Formula & Symmetry & System & Functional & Remark & Result \\
\hline
a-InGaO (In:Ga = 1:2) & - & Ga atom (bonded to 5 O; 3.28 Å from the defect) at an O vacancy holding one H (charge -1; as H on metal; the missing O was bonded to 3 Ga; nearest metals Ga at 1.9 Å, Ga at 2.1 Å, Ga at 2.4 Å, Ga at 2.7 Å and Ga at 3.4 Å) & r²SCAN & such values missed their lab check; a learned potential made the glass; it may ionize in a larger cell; metals trap two of the electrons, and in HSE06 such forms are almost never as stable as charge +1 & ⁷¹Ga quadrupolar coupling constant C_Q 21.3 MHz; electric-field-gradient (EFG) asymmetry η 0.61 \\
hafnium diboride & No. 191 & O bound to the Hf vacancy, O next to 1 B & r²SCAN+rVV10 on rescaled r²SCAN geometries & not checked against measurements & binding energy Eb between the vacancy and the O interstitial (zero-point vibrations omitted, positive if binding is favourable) 1.78 eV; Eb(O–vacancy) for interstitial O (positive = bound, incl. r²SCAN ZPE) 1.82 eV \\
hydroxylated (111) surface of bixbyite-type Y2O3, bearing 3.1 bridging OH groups per square nanometre & - & reaction O-H* + Ti(NMe2)4 → O-Ti(NMe2)3* + HNMe2 (first ligand exchange), 1.94 nm² cell & transition-state theory on rev-vdW-DF2//r²SCAN+rVV10 & r2SCAN+rVV10 missed its lab check on barriers; a higher saddle may lie on the way; other bonds change too & log10 k_ads→TS (k in s⁻¹) at 100 °C 0.7; log10 k_ads→TS (k in s⁻¹) at 200 °C 3.3; log10 k_ads→TS (k in s⁻¹) at 300 °C 5.0; log10 k_ads→TS (k in s⁻¹) at 400 °C 6.2 \\
interstitial oxygen near the interface between HfSiO4 and Si(001) & - & 0.5 Å into the Si from interface 2, the lower (001) face of Si against HfSiO4, bonded to 3 Si at charge +2, bonded to 2 Si at charge -2 & TASK & one site in one model; not converged with the cell's size; its depth differs with its charge; the same calculation in HSE06 missed its lab check & disproportionation energy U_eff for 2 D^q → D^(q+1) + D^(q−1), q = +1 -3.19 eV \\
alpha-Al2O3 & R-3c & Ga on Al's site next to a vacancy of O, charge +1, spin 1/2, about C1 symmetry, nucleus: Al with 5 O at 1.83 to 1.94 Å, 3.3 Å from the atom with the most spin & DD-PBE0 on HSE06 geometries & this charge is never the stable one; the isotropic part lacks core polarization & ²⁷Al isotropic hyperfine coupling constant 66.5 MHz; axial part b of the aluminum-27 hyperfine interaction (A∥ = A_iso + 2b) 8.27 MHz \\
Ga_Ta substitutional defect in amorphous Ta4N & - & mean over sites & PBEsol on r²SCAN geometries & not checked against measurements; a learned potential made the glass & substitutional defect formation energy (bulk Ga and bulk Ta reservoirs) 0.53 eV \\
reaction Ir(hfac)(CO)2* + O* → Ir(CF3C(O)CC(CF3)O)(CO)2* + OH* on Ir(100) & - & hfac: hexafluoroacetylacetonate & rev-vdW-DF2 & this method puts whole depositions too far uphill & reaction energy at infinite separation of the adsorbed species -0.45 eV \\
β-Si3N4 & P63/m & Ge on Si's site next to Hf on Si's site, net spin 1 μB at charge -1 and 0 μB at charge -2, in a metastable form at charge -1 & DD-r²SCAN & it has rearranged away from the named sites; one charge is never the lowest (negative U); one vibration describes it poorly; such barriers missed their lab check, and real ones can be far lower & Marcus-theory energy barrier to electron capture, initial charge -1 0.57 eV; hole capture barrier from Marcus theory (initial charge state -2) 0.77 eV \\
ruthenium & No. 194 & Si atom adsorption on the (0001) surface, unreconstructed, with the B step (close-packed, with a triangular microfacet), on the vicinal (01-19) surface with terraces 10.5 Å wide on average, between A and B steps in turn, one Si per 8.1 Å of step, with Si in the terrace's middle, in an fcc hollow, bonded to 3 Ru of the terrace & GGA-PBEsol & not checked against measurements; on a coarse k-mesh; may be a saddle & E − E(most stable mid-terrace site) 0.32 eV \\
Al3Ni2 & No. 164 & solute Rh atoms, rich limits set by the pure elements or spontaneous vacancies, ignoring other compounds & r²SCAN & this method missed its lab check; this route is in doubt & equilibrium activation energy Q for diffusion via Al vacancies in the Ni-rich limit, measured from its lowest-energy site 3.92 eV; equilibrium activation energy for diffusion by the Al vacancy mechanism, relative to its most stable site (Al-rich limit) 7.65 eV \\
the reaction NH3* + I* → NH2* + HI* on Co/Si-terminated CoSi2(110) & - & - & rev-vdW-DF2 & - & length of the breaking N-H bond in the transition state 2.17 Å; H···I distance in the TS geometry (bond making) 1.66 Å; absolute value of the transition-state imaginary frequency, frozen slab 93 1/cm; q_ads(TS), net Bader charge -0.58 e; zero-point energy correction to the forward activation energy -0.19 eV \\
freestanding (011)-oriented monoclinic Hf0.5Zr0.5O2 (P21/c) thin film with a thickness of 8 cation layers & - & Hf and Zr in alternate planes, with 3 HCl taken up on each face per 38 Å² cell & one-shot HSE06 on r²SCAN+rVV10 orbitals and geometries & this method missed its lab check; some molecules are loosely bound and turn easily; sensitive to the arrangement of H; the k-mesh can miss a band edge & ionization energy from the bulk VBM at the surface with the higher vacuum level 9.50 eV; ionization energy (IE) from the bulk VBM to the lower of the two faces' vacuum levels 8.72 eV \\
NH2NH adsorbed on Rh(211) precovered with 5.6 Cl per nm² & - & 1.07 nm² cell & rev-vdW-DF2 & - & net Bader charge of the adsorbate -0.04 e; adsorption-induced work function shift Δφ -0.47 eV; highest-frequency harmonic mode of the adsorbate 3322 1/cm \\
baddeleyite-type hafnium oxide & - & Hf-site Sn adjacent to Hf-site W, charge 0, spin 1, about C1 symmetry & r²SCAN on HSE06 geometries & - & integrated spin density summed over all Hf sites 0.07 electrons; integrated spin density summed over all O sites 0.45 electrons; integrated spin density summed over all Sn sites 0.02 electrons; integrated spin density summed over all W sites 1.46 electrons \\
amorphous In-Ga-Zn oxide (In:Ga:Zn = 2:3:1) & - & O atom (of a hydroxyl; neighbours Ga at 1.97 Å (which has 5 O), Ga at 1.97 Å (5 O); H at 0.974 Å; 0.97 Å from the defect) at interstitial H (charge +1; as a hydroxyl; nearest metals Ga at 2.4 Å, Ga at 2.5 Å, Ga at 2.9 Å, Ga at 2.9 Å and In at 3.4 Å), 1 eV broadening, energy scale calibrated to ZnO's measured peak & r²SCAN with half a core hole & such values missed their lab check; a learned potential made the glass & O K-edge onset energy (σ = 0.25 Mb) 534.20 eV; E_centroid (O K-edge XAS, 528–548 eV) 540.50 eV; O K-edge XAS peak position (1st of 2 peaks) 538.3 eV; O K-edge photoabsorption peak location (no. 2 of 2) 542.6 eV \\
amorphous In-Ga-Zn oxide (In:Ga:Zn = 2:1:3) & - & O atom (neighbours In at 2.04 Å (which has 4 O), In at 2.13 Å (5 O), In at 2.18 Å (6 O)), defect-free, quenched sample 3, 1 eV broadening, energy scale calibrated to ZnO's measured peak & LAK with a full core hole on r²SCAN geometries & such values missed their lab check; a learned potential made the glass & O K-edge onset energy (σ = 0.25 Mb) 530.81 eV; E_centroid (O K-edge XAS, 528–548 eV) 537.93 eV; O K-edge XAS peak position (1st of 3 peaks) 532.1 eV; O K-edge photoabsorption peak location (no. 2 of 3) 534.5 eV; O K-edge absorption peak energy (3rd of 3 peaks) 537.7 eV \\
(101) face of α-cristobalite (SiO2) bearing 4.9 single silanols (≡Si–OH) per square nanometre & - & reaction O-Al(iBu)2* + H2O → O-Al(iBu)(OH)* + isobutane (co-reactant's ligand exchange; following O-H* + Al(iBu)3 → O-Al(iBu)2* + isobutane; the grafted Al is bonded to one O and one OH of the surface), 1.63 nm² cell & rev-vdW-DF2//r²SCAN+rVV10 & not checked against measurements & reaction energy with reactants and products at infinite separation -1.05 eV; reaction energy at the best site found, after byproduct desorption and relative to the separated reactants -1.80 eV; relative energy of the adsorbed product state before desorption (separated reactants = 0) -1.36 eV; gaseous product desorption energy 0.31 eV \\
gas-phase dissociative electron attachment e⁻ + GeMe3(dmp) → GeMe3 + dmp⁻ & - & dmp: 3-dimethylaminopropyl & ωB97M-V//ωB97X-D3(BJ) & not checked against measurements & thermochemical reaction threshold ΔE(0 K) 3.30 eV \\
copper & No. 225 & cleavage along a (100) plane doped with In at Cu sites, 3.92 In per nm² or 1 per 4 primitive cells of the plane, neutral cell, cut between atomic planes 1.79 Å apart & PBEsol on rescaled r²SCAN geometries & not checked against measurements & change in rigid work of separation per In atom relative to the pure crystal -0.86 eV; ideal cleavage strength (rigid separation, estimated at the opening where the r2SCAN stress peaks) 21.2 GPa; estimated change in peak cohesive stress (σ_max − σ_max,pure)/σ_max,pure at the r2SCAN peak-traction opening -14.9 % \\
single Mo adatom at a close-packed step of Nb(110) & - & - & GGA-PBEsol & the same calculation in r2SCAN+rVV10 missed its lab check on metal adatoms; one such structure, met by chance & E_ads (free-atom reference) after it has entered or rearranged the surface -6.650 eV \\
electron-impact fragmentation of WCl4Br gas into the cation WCl3Br⁺ and the atomic anion Cl⁻ & - & - & CCSD(T)//ωB97X-D3(BJ) & not checked against measurements; some of this molecule's thresholds have a large triples correction & thermochemical reaction threshold ΔE(0 K) 7.23 eV \\
a Si vacancy with added H near the interface of nitrided SiO2 on 4H-SiC(11-20) & - & 2.2 Å into the 4H-SiC from interface 1 & HSE06 & one site in one model; a broken-symmetry spin state & total spin moment in charge state 0 1 μB; d(H–N), shortest bond of the H atom, q = 0 1.011 Å; Q(H) from IAO analysis, charge state 0 0.31 e; largest atomic Hirshfeld spin population, on C, charge state 0 0.57 μB \\
a-InGaO (In:Ga = 1:5) & - & O atom (bonded to 1 In and 3 Ga; to 3 Ga without the defect; 2.57 Å from the defect) at interstitial H (charge -1; as H on metal; nearest metals Ga at 1.7 Å, Ga at 1.8 Å, Ga at 2.7 Å, Ga at 3.2 Å and Ga at 3.2 Å) & LAK on r²SCAN geometries & such values missed their lab check; a learned potential made the glass; usually not the lowest form at this charge & ¹⁷O NMR quadrupolar coupling parameter C_Q 1.72 MHz \\
Ir(111)/w-Al0.67Sc0.33N(0001)/Ir(111) capacitor in short circuit & - & 8 cation planes thick, ordered alloy with zigzag chains of the rarer cation, fcc Ir strained to fit the film, abrupt single-domain model, polarized from bottom to top, with one N vacancy in the outermost layer at the bottom interface, one per 55 Å², neutral cell & LDA on r²SCAN+rVV10 geometries & not checked against measurements & vacancy formation energy E_f (N2 reference at 0 K, no correction) 1.91 eV \\